Computed values

compound & space group & functional & calculated energy band gap [eV] \\
\hline
Mg4CdHgS6 & P1 & DFT (r2SCAN) & 2.58 \\